Simulation summary

half-Heusler NiMnSb [F-43m], +2.25% (001) biaxial strain, out-of-plane dimension fixed
functional: PET-OMat-S (machine-learned potential)
energy relative to the unstrained structure: 11.34 meV/atom
average in-plane stress (σ_xx + σ_yy)/2 (tensile > 0): 4.657 GPa

CoPdNi2Si4 [Pm], +3% biaxial strain in the (001) plane, other dimensions held
functional: r2SCAN meta-GGA
remark: doubtful
energy relative to the unstrained structure: 26.98 meV/atom

SnGe3Se3Te [Amm2], +1% biaxial strain in the (100) plane
functional: DFT-LDA
energy relative to the unstrained structure: 1.470 meV/atom
average in-plane stress (σ_xx + σ_yy)/2 (tensile > 0): 1.017 GPa

In3Al2Sb2As3 [Imm2], +3% (010) biaxial strain, out-of-plane dimension fixed
functional: PET-OMat-S (machine-learned potential)
energy relative to the unstrained structure: 17.72 meV/atom
average in-plane stress (σ_xx + σ_yy)/2 (tensile > 0): 3.008 GPa

WTiIr2O8 [Cmm2], (100) in-plane biaxial strain of +0.5%
functional: r2SCAN meta-GGA
energy relative to the unstrained structure: 0.834 meV/atom
average in-plane stress (σ_xx + σ_yy)/2 (tensile > 0): 2.783 GPa

Sr2MnO3 [C2/c], +2% (001) biaxial strain, out-of-plane dimension fixed
functional: PET-OMat-S (machine-learned potential)
remark: not the ground state
energy relative to the unstrained structure: 6.524 meV/atom
average in-plane stress (σ_xx + σ_yy)/2 (tensile > 0): 3.040 GPa

Pb4SnSe3Te2 [I4mm], +2% biaxial strain in the (001) plane
functional: r2SCAN meta-GGA
energy relative to the unstrained structure: 8.919 meV/atom
average in-plane stress (σ_xx + σ_yy)/2 (tensile > 0): 2.184 GPa

L12 TiPt3 [Pm-3m], -1% strain applied along the [110] axis
functional: GGA-PBEsol
energy relative to the unstrained structure: 1.681 meV/atom
uniaxial stress (tension positive): -3.538 GPa